Calculated properties

## BiCu$_6$O$_8$ (#225)
r²SCAN results
B$_0$: 139 GPa

## ilmenite CdTiO$_3$
r²SCAN results
B$_0$: 171 GPa
measured: CdTiO3 (perovskite, Pnma): bulk modulus 212 GPa (isotropic aggregate)

## SrLaCu$_2$Sb$_2$ (#164)
r2SCAN+rVV10 results
B$_0$: 66 GPa

## C$_{16}$H$_8$Cl$_2$Cu$_2$N$_4$O$_2$ (#2)
r2SCAN+rVV10 results
B$_0$: 22 GPa

## Cs$_2$CaTa$_6$Cl$_{18}$ (#148)
r²SCAN results
B$_0$: 23 GPa

## CaScBi2 (R-3m)
r2SCAN+rVV10 results
B$_0$: 48 GPa

## ScPt$_6$In (#123)
r²SCAN results
B$_0$: 219 GPa

## Sr$_6$In$_2$N (#225)
r²SCAN results
B$_0$: 26 GPa

## MgZr2Nb (P4/mmm)
r²SCAN results
B$_0$: 78 GPa

## Fe3NiAs4 (Pm)
r²SCAN results
B$_0$: 100 GPa

## (HNO3)(XeF2) (Pnma)
r2SCAN+rVV10 results
B$_0$: 16 GPa

## LaCu$_3$Ru$_4$O$_{12}$ (#204)
r²SCAN results
B$_0$: 234 GPa

## Er$_2$Co$_3$Si$_5$ (#15)
r²SCAN results
B$_0$: 153 GPa

## Sr$_2$IrIn$_6$ (#164)
r²SCAN results
B$_0$: 51 GPa

## C$_{12}$H$_8$Cl$_2$N$_2$ (#14)
r2SCAN+rVV10 results
B$_0$: 12 GPa

## Ti$_3$NiPd$_3$As$_4$ (#6)
r²SCAN results
B$_0$: 141 GPa

## YMnIr (#74)
r²SCAN results
B$_0$: 128 GPa

## MgZnPdO4 (Imma)
r²SCAN results
B$_0$: 161 GPa

## Ba(N$_3$)Cl (#11)
r²SCAN results
B$_0$: 38 GPa

## PTeS3 (P21/c)
r2SCAN+rVV10 results
B$_0$: 13 GPa

## C7H10FN3O3S (P-1)
r2SCAN+rVV10 results
B$_0$: 15 GPa

## BaAgGa$_2$Si (#44)
r²SCAN results
B$_0$: 60 GPa

## La4RuGe (C2/c)
r²SCAN results
B$_0$: 36 GPa

## LiCrS$_2$ (#164)
r²SCAN results
B$_0$: 66 GPa

## Sc$_2$ZrAl (#123)
r²SCAN results
B$_0$: 78 GPa

## La5ZnSe4 (I4/mmm)
r2SCAN+rVV10 results
B$_0$: 68 GPa

## HgBeSe$_2$ (#122)
r²SCAN results
B$_0$: 63 GPa

## Y2NiMnO6 (C2/m)
r2SCAN+U results
B$_0$: 181 GPa

## ThWB$_4$ (#65)
r²SCAN results
B$_0$: 235 GPa

## Nb2Pt9Zn (P4/mmm)
r²SCAN results
B$_0$: 252 GPa

## Sc$_3$Ir$_2$In$_4$ (#174)
r²SCAN results
B$_0$: 98 GPa

## Co$_6$Ge$_2$Si (#38)
r²SCAN results
B$_0$: 195 GPa